Relaxed structures from a DFT study of a Si vacancy near the interface of SiO2 on 4H-SiC(11-20)

They can include metastable forms and reference structures, such as a clean host or a free molecule. Learned potentials proposed many of the starting structures, and made any amorphous part.

A periodic cell (C80H4O57Si105, charge +1, net moment 1 μB), relaxed in r2SCAN:
246
Lattice="10.6618 0 0 0 10.0772 0 0.455 0.5969 26.1351" pbc="T T T"
C 8.079 2.098 0.524
Si 2.781 0.14 0.614
C 2.799 2.061 0.579
C 6.398 9.5 0.615
Si 8.097 0.197 0.711
Si 4.542 5.173 0.708
C 4.527 7.061 0.658
C 10.026 7.206 0.746
Si 6.318 7.606 0.659
Si 0.994 2.616 0.758
Si 6.305 2.705 0.756
C 0.902 4.513 0.781
C 6.307 4.578 0.814
Si 9.894 5.339 0.785
C 1.064 9.498 0.758
Si 1.152 7.654 0.885
Si 8.996 2.712 2.13
Si 5.426 0.125 2.157
Si 0.104 0.157 2.222
C 5.434 2.014 2.248
Si 3.668 2.647 2.172
C 3.648 4.532 2.23
C 7.247 7.088 2.229
Si 3.694 7.696 2.241
Si 9.024 7.758 2.234
C 3.652 9.598 2.195
C 8.992 9.643 2.233
C 0.094 2.041 2.26
C 8.997 4.604 2.278
Si 1.875 5.148 2.285
Si 7.223 5.207 2.297
C 1.957 7.017 2.374
Si 2.782 0.147 3.744
C 2.765 2.04 3.734
C 8.109 2.073 3.723
C 6.341 9.59 3.733
Si 8.11 0.178 3.759
Si 6.325 2.648 3.76
Si 0.982 2.665 3.79
C 0.978 4.549 3.829
C 6.302 4.539 3.805
Si 4.534 5.181 3.756
Si 9.868 5.207 3.813
C 4.589 7.077 3.771
C 9.892 7.104 3.795
Si 1.018 7.708 3.825
Si 6.354 7.705 3.766
C 1.006 9.596 3.769
Si 0.119 0.161 5.313
C 5.433 2.031 5.298
C 0.104 2.053 5.331
Si 3.646 2.656 5.279
Si 8.995 2.68 5.29
C 3.652 4.548 5.296
Si 1.864 5.201 5.348
Si 7.194 5.174 5.299
C 7.233 7.057 5.33
Si 3.693 7.704 5.303
Si 9.014 7.722 5.33
C 3.677 9.594 5.3
C 8.992 9.619 5.309
Si 5.456 10.192 5.295
C 8.962 4.565 5.369
C 1.912 7.092 5.354
Si 2.789 0.167 6.841
C 2.776 2.066 6.835
C 8.096 2.099 6.843
Si 6.311 2.633 6.808
Si 4.538 5.181 6.802
C 4.603 7.06 6.84
Si 8.116 0.162 6.855
Si 0.99 2.694 6.869
C 0.973 4.584 6.894
Si 9.837 5.237 6.907
C 9.91 7.12 6.864
Si 6.386 7.637 6.896
Si 1.028 7.736 6.876
C 1.01 9.626 6.858
C 6.36 9.561 6.857
Si 10.781 0.196 8.4
C 5.471 2.104 8.376
C 10.754 2.11 8.411
Si 3.678 2.69 8.37
Si 8.967 2.759 8.409
C 3.735 4.575 8.367
Si 1.922 5.226 8.399
C 1.935 7.118 8.4
Si 3.712 7.73 8.384
Si 9.043 7.723 8.418
C 3.698 9.625 8.371
C 9.007 9.623 8.389
Si 5.477 10.243 8.38
C 8.862 4.689 8.461
C 7.309 6.921 8.464
C 7.475 5.374 8.757
C 6.517 4.695 9.81
C 2.799 2.08 9.897
C 8.136 2.087 9.935
Si 6.398 2.764 9.906
C 1.055 4.6 9.94
Si 4.671 5.247 9.884
C 4.618 7.128 9.898
C 9.957 7.135 9.942
Si 6.4 7.728 9.939
Si 1.059 7.76 9.944
C 6.371 9.629 9.911
C 1.027 9.652 9.931
Si 2.806 10.264 9.921
Si 8.139 10.27 9.932
Si 1.021 2.714 9.955
Si 9.934 5.249 9.952
C 5.485 2.125 11.447
Si 3.701 2.715 11.423
C 3.764 4.597 11.425
Si 3.735 7.746 11.437
C 10.798 2.111 11.517
Si 9.03 2.722 11.478
C 9.074 4.609 11.476
Si 1.977 5.243 11.471
Si 7.309 5.253 11.471
C 1.962 7.138 11.463
C 7.313 7.142 11.466
Si 9.081 7.773 11.481
C 3.707 9.639 11.453
C 9.03 9.657 11.463
Si 5.473 10.29 11.451
Si 10.806 10.29 11.486
C 2.771 2.072 12.905
C 4.679 7.071 12.903
C 8.113 2.082 13.001
Si 6.363 2.725 13.034
C 6.414 4.605 13.01
C 1.128 4.655 13.045
Si 4.636 5.194 12.999
Si 9.992 5.265 12.987
C 9.986 7.148 13.016
Si 1.105 7.777 13.024
Si 6.412 7.778 12.971
C 1.028 9.653 13.014
C 6.329 9.672 12.989
Si 2.794 10.268 12.995
Si 8.11 10.263 13.002
Si 1.053 2.759 13.069
Si 3.599 2.629 14.437
Si 3.884 7.713 14.406
Si 9.005 2.767 14.452
C 9.072 4.645 14.488
Si 7.321 5.336 14.502
C 2.104 7.238 14.538
C 7.291 7.196 14.512
Si 9.051 7.736 14.547
C 3.747 9.556 14.487
C 9.016 9.593 14.479
Si 10.727 10.251 14.524
C 5.385 2.072 14.56
C 10.752 2.071 14.594
C 3.76 4.531 14.583
Si 2.029 5.359 14.605
Si 5.474 10.256 14.59
H 8.526 9.972 15.385
H 2.892 2.113 15.624
O 4.784 7.29 15.738
O 0.994 5.08 15.827
O 3.087 9.508 15.813
O 6.226 9.495 15.841
O 5.499 2.723 15.873
O 6.465 5.034 15.858
Si 10.049 5.342 15.933
O 9.733 6.953 15.867
O 0.589 9.495 15.872
O 8.474 2.372 15.967
O 0.362 2.458 16.004
Si 5.017 4.314 15.995
Si 6.318 7.847 15.987
Si 1.811 8.435 15.975
Si 9.705 2.827 16.957
O 9.633 4.448 17.232
O 4.375 4.633 17.427
O 6.954 7.498 17.438
O 1.679 7.623 17.351
O 9.684 2.073 18.348
Si 7.172 8.124 18.933
Si 4.555 4.267 18.986
Si 1.741 7.783 18.957
O 8.616 8.871 18.984
O 3.321 8.01 19.233
O 5.863 9.057 19.158
O 3.999 2.794 19.257
O 6.121 4.302 19.361
O 0.641 8.906 19.367
O 3.696 10.414 19.615
O 1.4 6.452 19.824
Si 9.316 2.105 19.92
O 3.748 5.295 19.908
Si 4.41 9.015 19.863
Si 9.845 9.202 20.011
Si 3.292 1.737 20.223
O 1.703 1.997 20.232
O 7.761 2.428 20.16
O 7.199 7.073 20.154
O 9.703 0.656 20.473
O 10.16 3.206 20.742
Si 6.874 3.675 20.651
Si 2.462 5.69 20.795
Si 0.987 2.973 21.303
O 7.738 4.846 21.335
O 1.743 4.393 21.418
O 9.722 8.39 21.396
O 4.602 8.645 21.425
Si 7.172 6.33 21.59
O 3.705 1.781 21.784
O 5.808 3.227 21.758
O 3.011 6.608 22.018
O 5.652 6.34 22.165
Si 4.407 7.354 22.38
Si 4.984 2.191 22.658
O 8.104 6.976 22.745
O 1.002 2.282 22.783
Si 8.977 8.33 22.818
O 5.874 0.9 22.989
O 7.976 9.553 23.141
Si 7.167 0.636 23.917
O 8.054 2 23.934
O 4.403 7.868 23.913
O 4.513 2.88 24.034
O 10.019 3.754 24.049
O 10.118 8.253 23.974
Si 0.836 3.11 24.156
O 2.196 4.006 24.35
O 7.565 4.538 24.438
Si 8.622 3.281 24.737
Si 3.616 3.648 25.11
Si 3.942 8.331 25.372
Si 10.284 8.959 25.405
O 6.454 10.449 25.385
O 4.294 5.076 25.527
Si 7.743 5.775 25.498
O 7.428 7.399 25.471
O 0.954 9.93 25.532
O 3.851 9.969 25.482
O 9.136 10.097 25.534
O 0.734 2.428 25.632
H 5.988 2.861 25.731
O 9.35 5.628 25.69
O 2.455 7.72 25.709
H 1.883 5.511 26.046

A periodic cell (C80H4O57Si105, charge +2), relaxed in r2SCAN:
246
Lattice="10.6618 0 0 0 10.0772 0 0.455 0.5969 26.1351" pbc="T T T"
C 8.124 2.14 0.522
Si 2.823 0.186 0.61
C 2.847 2.107 0.59
Si 6.359 7.654 0.648
C 6.437 9.55 0.608
Si 8.139 0.24 0.699
Si 4.594 5.218 0.717
C 4.57 7.106 0.657
C 10.07 7.25 0.734
C 1.105 9.542 0.748
Si 1.044 2.662 0.76
Si 6.353 2.752 0.768
C 0.958 4.56 0.78
C 6.36 4.624 0.825
Si 9.946 5.383 0.768
Si 1.194 7.699 0.875
Si 9.044 2.756 2.118
Si 0.145 0.202 2.21
Si 5.465 0.183 2.15
Si 3.719 2.699 2.181
C 7.29 7.14 2.217
Si 3.738 7.744 2.236
Si 9.068 7.802 2.215
C 3.694 9.648 2.195
C 9.033 9.687 2.224
C 0.143 2.086 2.263
C 5.482 2.07 2.27
C 3.711 4.582 2.252
C 9.053 4.648 2.264
Si 1.94 5.194 2.28
Si 7.277 5.257 2.302
C 2.003 7.063 2.368
Si 2.822 0.199 3.739
Si 8.145 0.224 3.741
C 8.152 2.116 3.716
Si 6.394 7.77 3.74
C 6.373 9.653 3.728
C 2.821 2.092 3.752
Si 1.038 2.707 3.786
Si 6.373 2.707 3.786
C 1.056 4.59 3.827
C 6.369 4.598 3.839
Si 4.598 5.233 3.786
Si 9.949 5.242 3.781
C 4.631 7.13 3.776
C 9.938 7.141 3.776
Si 1.059 7.75 3.809
C 1.048 9.639 3.761
Si 0.152 0.194 5.294
Si 5.484 0.197 5.286
C 0.144 2.083 5.322
Si 3.705 2.711 5.303
Si 9.037 2.708 5.269
C 9.048 4.6 5.316
Si 1.947 5.235 5.344
Si 7.305 5.263 5.302
C 1.945 7.128 5.347
C 7.278 7.136 5.288
Si 3.717 7.757 5.293
Si 9.05 7.772 5.291
C 3.708 9.646 5.297
C 9.031 9.653 5.293
C 5.494 2.113 5.354
C 3.744 4.604 5.362
Si 2.806 0.186 6.831
Si 8.139 0.179 6.824
C 2.796 2.081 6.843
C 8.138 2.072 6.822
Si 9.928 5.258 6.809
C 4.596 7.132 6.844
C 9.943 7.132 6.835
Si 6.367 7.721 6.809
C 6.37 9.614 6.841
Si 1.012 2.7 6.86
Si 6.403 2.734 6.885
C 1.027 4.592 6.887
Si 4.641 5.259 6.895
Si 1.055 7.757 6.858
C 1.026 9.643 6.853
C 6.517 4.693 7.04
C 7.476 5.368 7.999
C 8.799 4.691 8.334
C 7.312 6.875 8.284
C 5.465 2.098 8.409
C 10.74 2.106 8.403
Si 3.668 2.683 8.38
Si 8.952 2.732 8.355
C 3.727 4.571 8.409
Si 1.911 5.226 8.413
C 1.929 7.116 8.402
Si 3.703 7.732 8.371
Si 9.055 7.715 8.372
C 3.691 9.623 8.383
C 8.997 9.608 8.374
Si 5.469 10.234 8.372
Si 10.776 10.265 8.384
C 2.763 2.06 9.903
C 8.086 2.091 9.918
Si 0.979 2.692 9.949
C 0.971 4.583 9.92
Si 9.842 5.246 9.892
C 4.607 7.053 9.899
C 9.919 7.118 9.919
Si 6.383 7.632 9.876
Si 1.034 7.739 9.933
C 0.998 9.63 9.927
C 6.354 9.551 9.888
Si 2.777 10.24 9.917
Si 8.111 10.227 9.909
Si 6.303 2.612 9.986
Si 4.523 5.18 9.977
C 8.978 4.558 11.416
C 7.26 7.053 11.421
Si 3.696 7.69 11.446
C 3.664 9.581 11.45
C 5.412 2.033 11.5
C 10.748 2.071 11.51
Si 3.626 2.647 11.453
Si 8.981 2.671 11.471
C 3.66 4.532 11.483
Si 1.877 5.205 11.476
Si 7.219 5.174 11.521
C 1.919 7.093 11.457
Si 9.042 7.724 11.458
C 8.983 9.613 11.45
Si 5.431 10.192 11.452
Si 10.767 10.248 11.48
C 2.707 2.011 12.926
C 4.626 7.009 12.911
C 8.06 2.029 12.994
C 6.332 4.533 13.025
C 1.046 4.605 13.042
Si 4.553 5.135 13.041
Si 9.914 5.221 12.973
C 9.931 7.099 12.995
Si 1.057 7.729 13.024
Si 6.355 7.709 12.963
C 0.977 9.603 13.011
C 6.288 9.601 12.985
Si 2.744 10.208 13.002
Si 8.065 10.207 12.997
Si 6.305 2.65 13.07
Si 0.989 2.706 13.075
Si 3.833 7.657 14.421
Si 3.536 2.566 14.464
Si 8.951 2.708 14.455
C 9.007 4.59 14.469
Si 7.265 5.28 14.513
C 7.239 7.135 14.497
C 2.05 7.185 14.54
Si 8.997 7.685 14.536
C 3.697 9.497 14.489
C 8.966 9.539 14.471
Si 10.677 10.199 14.527
C 5.327 2.011 14.585
C 10.695 2.019 14.596
C 3.689 4.47 14.608
Si 1.961 5.309 14.616
Si 5.424 10.192 14.598
H 8.475 9.915 15.378
H 2.829 2.043 15.646
O 4.743 7.232 15.741
O 0.925 5.024 15.828
O 9.679 6.902 15.846
O 3.041 9.449 15.813
O 6.185 9.436 15.837
O 5.426 2.66 15.897
O 6.405 4.967 15.854
Si 9.984 5.291 15.928
O 0.541 9.444 15.869
O 8.416 2.317 15.964
O 0.301 2.413 15.998
Si 4.954 4.257 16.026
Si 6.278 7.791 15.997
Si 1.76 8.382 15.989
Si 9.645 2.778 16.962
O 9.55 4.402 17.215
O 4.333 4.609 17.449
O 6.946 7.448 17.429
O 1.632 7.569 17.359
O 9.656 2.04 18.354
Si 7.166 8.099 18.927
Si 4.543 4.287 19.021
Si 1.72 7.787 18.967
O 8.607 8.852 18.961
O 5.852 9.028 19.116
O 3.297 8.052 19.194
O 3.974 2.829 19.315
O 0.62 8.919 19.341
O 6.116 4.322 19.359
O 3.746 10.441 19.629
Si 4.411 9.016 19.848
Si 9.301 2.096 19.935
O 3.751 5.351 19.912
O 1.395 6.477 19.866
Si 9.826 9.194 20.001
O 7.752 2.444 20.16
O 7.196 7.073 20.164
Si 3.297 1.737 20.266
O 1.702 1.96 20.263
O 9.666 0.641 20.48
O 10.165 3.191 20.741
Si 6.872 3.695 20.653
Si 2.463 5.703 20.821
Si 0.991 2.963 21.312
O 7.747 4.854 21.341
O 1.756 4.382 21.403
O 9.722 8.375 21.381
O 4.608 8.624 21.4
Si 7.182 6.338 21.608
O 5.792 3.253 21.748
O 3.707 1.782 21.827
O 3.018 6.605 22.053
O 5.663 6.34 22.183
Si 4.42 7.357 22.387
Si 5.002 2.211 22.67
O 1.015 2.297 22.801
O 8.114 6.994 22.758
Si 8.996 8.346 22.816
O 5.912 0.929 22.981
O 8.01 9.581 23.137
Si 7.206 0.671 23.909
O 8.091 2.037 23.928
O 4.436 7.907 23.907
O 10.15 8.286 23.963
O 4.563 2.907 24.053
O 10.059 3.796 24.056
Si 0.874 3.144 24.163
O 2.241 4.034 24.348
O 7.6 4.575 24.445
Si 8.658 3.319 24.731
Si 3.661 3.687 25.117
Si 3.983 8.373 25.367
Si 10.327 9.001 25.388
O 6.493 10.491 25.379
O 4.338 5.115 25.543
Si 7.789 5.818 25.497
O 7.467 7.44 25.466
O 0.996 9.973 25.522
O 3.895 10.012 25.482
O 9.177 10.136 25.526
O 0.776 2.471 25.644
O 9.397 5.676 25.678
O 2.498 7.761 25.705
H 6.026 2.898 25.754
H 1.942 5.552 26.044

A periodic cell (C80H4O57Si105, charge +2), relaxed in r2SCAN:
246
Lattice="10.6618 0 0 0 10.0772 0 0.455 0.5969 26.1351" pbc="T T T"
C 8.083 2.102 0.524
Si 2.784 0.146 0.608
C 2.804 2.066 0.578
C 6.402 9.504 0.612
Si 8.101 0.202 0.706
Si 4.546 5.178 0.704
C 4.531 7.066 0.658
C 10.03 7.21 0.745
Si 6.321 7.612 0.654
Si 0.999 2.62 0.751
Si 6.31 2.709 0.752
C 0.907 4.518 0.78
C 6.311 4.582 0.813
Si 9.9 5.344 0.779
C 1.068 9.502 0.756
Si 1.156 7.659 0.88
Si 9 2.715 2.122
Si 5.429 0.13 2.15
Si 0.107 0.162 2.216
C 5.438 2.019 2.25
Si 3.672 2.651 2.167
C 3.653 4.537 2.231
C 7.251 7.093 2.23
Si 3.697 7.701 2.235
Si 9.029 7.763 2.227
C 3.656 9.602 2.195
C 8.995 9.648 2.233
C 0.098 2.046 2.258
C 9.001 4.608 2.279
Si 1.881 5.153 2.279
Si 7.229 5.212 2.289
C 1.962 7.022 2.374
Si 2.785 0.151 3.738
C 2.769 2.044 3.735
C 8.113 2.077 3.725
C 6.344 9.595 3.734
Si 8.114 0.183 3.753
Si 6.33 2.65 3.756
Si 0.986 2.668 3.784
C 6.305 4.542 3.807
C 0.983 4.553 3.828
Si 4.537 5.186 3.752
Si 9.877 5.212 3.805
C 4.593 7.082 3.772
C 9.896 7.108 3.794
Si 1.023 7.713 3.818
Si 6.355 7.712 3.758
C 1.01 9.601 3.768
Si 0.123 0.165 5.306
C 5.436 2.034 5.302
C 0.106 2.057 5.33
Si 3.646 2.658 5.276
Si 8.999 2.68 5.284
C 3.655 4.551 5.299
Si 1.865 5.205 5.342
Si 7.21 5.186 5.277
C 7.241 7.063 5.334
Si 3.696 7.71 5.296
Si 9.021 7.732 5.32
C 3.679 9.598 5.301
C 8.995 9.624 5.309
Si 5.457 10.192 5.289
C 8.967 4.566 5.373
C 1.917 7.095 5.355
Si 2.79 0.172 6.838
C 2.776 2.07 6.836
C 8.098 2.098 6.846
Si 6.313 2.614 6.811
Si 4.528 5.187 6.803
C 4.606 7.063 6.848
Si 8.121 0.158 6.852
Si 0.988 2.695 6.865
C 0.969 4.587 6.897
Si 9.842 5.253 6.894
C 9.917 7.126 6.858
Si 6.38 7.64 6.882
Si 1.036 7.743 6.871
C 1.012 9.63 6.858
C 6.364 9.557 6.863
Si 10.781 0.192 8.399
C 5.47 2.103 8.381
C 10.747 2.11 8.411
Si 3.674 2.689 8.371
Si 8.959 2.736 8.416
C 3.733 4.577 8.371
C 8.806 4.695 8.449
Si 1.918 5.231 8.395
C 1.934 7.121 8.4
Si 3.707 7.738 8.384
Si 9.06 7.719 8.406
C 3.696 9.629 8.373
C 9.002 9.612 8.391
Si 5.474 10.238 8.383
C 7.317 6.875 8.481
C 7.484 5.371 8.783
C 6.529 4.698 9.756
C 2.794 2.082 9.896
C 8.137 2.075 9.942
Si 6.403 2.74 9.908
C 1.041 4.598 9.929
Si 4.652 5.261 9.883
C 4.607 7.133 9.902
C 9.956 7.135 9.943
Si 6.379 7.723 9.95
Si 1.063 7.763 9.945
C 6.371 9.618 9.91
C 1.024 9.653 9.932
Si 2.803 10.266 9.924
Si 8.14 10.257 9.938
Si 1.015 2.708 9.956
Si 9.941 5.262 9.977
C 5.483 2.124 11.444
Si 3.695 2.712 11.424
C 3.76 4.597 11.419
Si 3.727 7.75 11.447
C 10.796 2.109 11.519
Si 9.029 2.71 11.487
C 9.069 4.604 11.472
Si 1.97 5.246 11.474
Si 7.324 5.266 11.492
C 1.957 7.137 11.464
C 7.309 7.141 11.467
Si 9.081 7.777 11.488
C 3.703 9.64 11.455
C 9.029 9.654 11.468
Si 5.469 10.285 11.456
Si 10.806 10.287 11.492
C 2.77 2.071 12.904
C 4.674 7.072 12.905
C 8.111 2.08 13.004
Si 6.36 2.718 13.037
C 6.406 4.602 12.989
C 1.126 4.653 13.042
Si 4.625 5.196 13.002
Si 9.995 5.264 12.998
C 9.981 7.146 13.016
Si 1.102 7.777 13.031
Si 6.404 7.78 12.981
C 1.024 9.652 13.017
C 6.326 9.671 12.99
Si 2.79 10.268 13.002
Si 8.107 10.261 13.011
Si 1.051 2.756 13.075
Si 3.595 2.627 14.441
Si 3.879 7.713 14.415
Si 9.003 2.763 14.46
C 9.068 4.642 14.485
Si 7.322 5.337 14.499
C 2.1 7.237 14.541
C 7.287 7.195 14.512
C 3.742 9.555 14.492
C 9.013 9.591 14.483
Si 10.725 10.25 14.532
C 5.382 2.071 14.562
C 10.751 2.07 14.598
C 3.757 4.529 14.581
Si 2.027 5.359 14.611
Si 9.047 7.735 14.554
Si 5.47 10.254 14.598
H 8.525 9.968 15.391
H 2.882 2.108 15.623
O 4.783 7.285 15.738
O 6.46 5.017 15.839
O 0.987 5.072 15.823
O 3.085 9.503 15.816
O 6.225 9.492 15.841
O 5.483 2.715 15.877
Si 10.045 5.338 15.94
O 9.731 6.949 15.865
O 0.587 9.492 15.874
O 8.47 2.368 15.968
O 0.357 2.457 16.004
Si 5.009 4.309 16.003
Si 6.316 7.845 15.998
Si 1.808 8.431 15.988
Si 9.7 2.82 16.966
O 9.624 4.443 17.231
O 4.374 4.64 17.429
O 6.96 7.488 17.437
O 1.673 7.612 17.355
O 9.685 2.065 18.352
Si 7.174 8.118 18.937
Si 4.552 4.271 18.993
Si 1.737 7.782 18.965
O 8.616 8.867 18.979
O 5.861 9.046 19.146
O 3.316 8.018 19.227
O 3.984 2.802 19.253
O 6.119 4.301 19.359
O 0.637 8.907 19.362
O 3.711 10.42 19.614
O 1.398 6.452 19.832
Si 9.314 2.1 19.926
O 3.749 5.306 19.909
Si 4.411 9.014 19.861
Si 9.841 9.198 20.011
Si 3.291 1.737 20.223
O 1.699 1.986 20.232
O 7.759 2.427 20.154
O 7.201 7.071 20.159
O 9.697 0.65 20.478
Si 6.875 3.675 20.649
O 10.16 3.201 20.744
Si 2.461 5.689 20.802
Si 0.988 2.966 21.302
O 7.741 4.842 21.334
O 1.748 4.385 21.416
O 9.718 8.382 21.393
O 4.606 8.638 21.421
Si 7.173 6.325 21.594
O 3.702 1.787 21.784
O 5.81 3.226 21.758
O 3.011 6.605 22.026
O 5.654 6.334 22.168
Si 4.41 7.35 22.377
Si 4.984 2.192 22.654
O 1.003 2.278 22.784
O 8.104 6.97 22.753
Si 8.977 8.326 22.816
O 5.871 0.898 22.988
O 7.978 9.549 23.144
Si 7.165 0.635 23.911
O 8.054 1.998 23.935
O 4.411 7.869 23.912
O 4.519 2.88 24.035
O 10.12 8.251 23.973
O 10.022 3.757 24.05
Si 0.838 3.11 24.152
O 2.196 4.008 24.353
O 7.565 4.538 24.439
Si 8.623 3.282 24.728
Si 3.619 3.652 25.103
Si 3.946 8.334 25.365
Si 10.289 8.962 25.397
O 6.457 10.45 25.385
O 4.296 5.079 25.528
Si 7.747 5.779 25.491
O 7.433 7.403 25.473
O 0.961 9.93 25.531
O 3.855 9.972 25.482
O 9.144 10.1 25.535
O 0.736 2.43 25.633
H 5.989 2.86 25.732
O 9.352 5.631 25.691
O 2.461 7.721 25.71
H 1.887 5.514 26.044

A periodic cell (C80H4O57Si105, charge +4), relaxed in r2SCAN:
246
Lattice="10.6618 0 0 0 10.0772 0 0.455 0.5969 26.1351" pbc="T T T"
C 8.097 2.124 0.531
Si 2.812 0.18 0.603
C 2.825 2.095 0.588
C 6.407 9.527 0.596
Si 8.135 0.237 0.714
Si 1.02 2.643 0.749
Si 4.571 5.199 0.723
C 4.547 7.09 0.668
Si 6.342 7.62 0.666
C 1.078 9.534 0.739
Si 6.327 2.739 0.77
C 0.932 4.542 0.789
C 6.337 4.609 0.844
Si 9.917 5.354 0.784
C 10.043 7.229 0.754
Si 1.166 7.658 0.889
Si 9.017 2.734 2.133
Si 0.116 0.177 2.231
Si 5.448 0.171 2.164
Si 3.693 2.682 2.18
Si 3.72 7.727 2.245
Si 9.042 7.777 2.243
C 3.672 9.629 2.195
C 9.006 9.666 2.244
C 0.118 2.062 2.259
C 5.458 2.056 2.274
C 3.685 4.568 2.263
C 9.026 4.627 2.282
Si 1.912 5.171 2.288
Si 7.246 5.231 2.334
C 7.266 7.12 2.253
C 1.982 7.051 2.384
Si 2.801 0.182 3.744
C 8.125 2.095 3.727
C 6.348 9.627 3.741
Si 8.117 0.207 3.759
C 2.794 2.072 3.752
Si 1.014 2.687 3.788
Si 6.348 2.699 3.789
C 1.023 4.571 3.835
Si 4.571 5.211 3.801
Si 9.916 5.219 3.805
C 4.603 7.11 3.793
C 9.914 7.121 3.8
Si 1.036 7.729 3.83
Si 6.362 7.744 3.778
C 1.027 9.616 3.768
C 6.344 4.588 3.881
Si 0.127 0.179 5.302
Si 5.449 0.184 5.28
C 0.117 2.065 5.325
C 5.456 2.087 5.335
Si 3.671 2.698 5.3
Si 9.013 2.695 5.276
C 9.014 4.579 5.328
Si 3.696 7.736 5.31
Si 9.021 7.747 5.314
C 3.683 9.623 5.305
C 9.007 9.63 5.303
C 3.705 4.587 5.366
Si 1.901 5.212 5.363
Si 7.266 5.208 5.399
C 1.914 7.107 5.373
C 7.254 7.106 5.369
Si 2.781 0.178 6.835
Si 8.125 0.183 6.828
C 2.771 2.071 6.838
C 8.117 2.065 6.834
Si 6.331 7.794 6.822
C 6.346 9.643 6.846
Si 0.994 2.699 6.856
Si 6.349 2.651 6.873
C 0.959 4.585 6.897
Si 4.601 5.204 6.914
Si 9.828 5.208 6.865
C 4.607 7.1 6.876
C 9.861 7.107 6.878
Si 1.014 7.738 6.882
C 1.001 9.624 6.856
C 6.47 4.612 7.086
C 5.435 2.064 8.393
C 10.756 2.09 8.406
Si 3.648 2.688 8.371
Si 8.975 2.655 8.383
C 3.656 4.575 8.39
C 8.756 4.612 8.393
C 7.233 4.737 8.394
Si 1.879 5.216 8.402
C 1.908 7.109 8.403
Si 3.679 7.738 8.377
Si 9.035 7.792 8.396
C 3.67 9.62 8.379
C 8.991 9.644 8.384
Si 5.434 10.256 8.377
Si 10.783 10.263 8.39
C 6.473 4.604 9.711
C 2.762 2.066 9.899
C 8.111 2.064 9.933
Si 6.344 2.652 9.909
C 0.97 4.587 9.921
Si 4.61 5.204 9.858
Si 9.838 5.208 9.917
C 4.626 7.098 9.867
C 9.879 7.105 9.907
Si 1.022 7.741 9.923
Si 6.368 7.783 9.902
C 0.995 9.631 9.929
C 6.345 9.641 9.906
Si 2.775 10.251 9.918
Si 8.122 10.257 9.935
Si 0.988 2.703 9.95
Si 3.654 2.696 11.414
C 3.718 4.577 11.413
Si 1.921 5.222 11.45
Si 7.286 5.206 11.386
C 1.931 7.114 11.441
C 7.287 7.102 11.384
Si 3.712 7.722 11.422
C 3.678 9.611 11.449
C 5.436 2.085 11.46
C 10.763 2.086 11.517
Si 8.998 2.695 11.475
C 9.034 4.577 11.461
Si 9.056 7.747 11.468
C 9.004 9.628 11.458
Si 5.435 10.257 11.457
Si 10.78 10.266 11.484
C 2.74 2.046 12.905
C 6.378 4.578 12.943
C 4.65 7.05 12.89
Si 6.386 7.739 12.937
C 8.073 2.048 13.007
Si 6.331 2.704 12.996
C 1.097 4.633 13.031
Si 4.6 5.17 12.979
Si 9.964 5.241 12.974
C 9.962 7.123 12.993
Si 1.084 7.755 13.013
C 1.002 9.63 13.008
C 6.31 9.632 12.975
Si 2.765 10.244 12.99
Si 8.091 10.231 13.003
Si 1.013 2.74 13.062
Si 3.543 2.622 14.432
Si 3.879 7.671 14.417
Si 8.975 2.745 14.459
C 9.048 4.619 14.466
Si 7.308 5.301 14.452
C 2.091 7.229 14.531
C 7.27 7.158 14.473
Si 9.033 7.706 14.534
C 3.714 9.549 14.505
C 8.992 9.565 14.477
Si 10.709 10.226 14.526
C 5.361 2.027 14.602
C 10.726 2.047 14.594
C 3.737 4.506 14.572
Si 2 5.339 14.595
Si 5.496 10.197 14.593
H 8.513 9.94 15.39
H 2.874 2.091 15.636
O 4.779 7.247 15.732
O 5.5 2.68 15.84
O 6.446 4.963 15.793
O 0.967 5.063 15.808
O 9.715 6.931 15.842
O 6.225 9.441 15.837
O 3.08 9.488 15.798
Si 10.02 5.319 15.93
O 0.581 9.483 15.868
O 8.451 2.346 15.965
O 0.333 2.442 15.981
Si 4.982 4.309 15.996
Si 6.322 7.793 15.997
Si 1.786 8.413 15.998
Si 9.679 2.804 16.971
O 9.6 4.427 17.215
O 4.368 4.604 17.423
O 6.979 7.431 17.419
O 1.669 7.594 17.354
O 9.69 2.047 18.347
Si 7.181 8.078 18.931
Si 4.547 4.283 19.011
Si 1.727 7.787 18.976
O 8.615 8.838 18.963
O 5.859 8.995 19.104
O 3.297 8.063 19.214
O 3.936 2.84 19.283
O 0.62 8.909 19.342
O 6.118 4.296 19.352
O 3.8 10.453 19.621
O 1.399 6.461 19.846
Si 9.315 2.092 19.928
O 3.767 5.366 19.884
Si 4.428 9.013 19.855
Si 9.828 9.188 20.004
O 7.763 2.431 20.141
Si 3.295 1.734 20.246
O 7.208 7.05 20.165
O 1.695 1.926 20.252
O 9.672 0.637 20.474
Si 6.88 3.674 20.645
O 10.173 3.19 20.735
Si 2.473 5.692 20.8
Si 1.001 2.95 21.295
O 7.748 4.832 21.344
O 1.787 4.358 21.378
O 9.716 8.378 21.392
O 4.625 8.62 21.409
Si 7.181 6.314 21.608
O 5.81 3.222 21.749
O 3.693 1.795 21.812
O 3.02 6.595 22.037
O 5.664 6.324 22.187
Si 4.42 7.343 22.378
Si 4.985 2.204 22.661
O 1.01 2.293 22.793
O 8.111 6.969 22.766
Si 8.983 8.324 22.816
O 5.87 0.905 22.999
O 7.989 9.55 23.17
Si 7.174 0.651 23.897
O 8.065 2.008 23.948
O 4.421 7.881 23.912
O 4.546 2.902 24.049
O 10.132 8.261 23.977
O 10.034 3.778 24.059
Si 0.854 3.134 24.151
O 2.213 4.032 24.36
O 7.571 4.553 24.46
Si 8.635 3.302 24.725
Si 3.64 3.681 25.104
Si 3.963 8.351 25.362
Si 10.29 8.957 25.402
O 6.48 10.495 25.403
Si 7.769 5.795 25.506
O 7.458 7.422 25.49
O 3.876 9.992 25.485
O 0.755 2.451 25.635
O 4.317 5.103 25.55
O 0.974 9.951 25.554
O 9.181 10.127 25.554
O 9.376 5.655 25.69
O 2.471 7.752 25.715
H 6.006 2.882 25.753
H 1.909 5.534 26.048
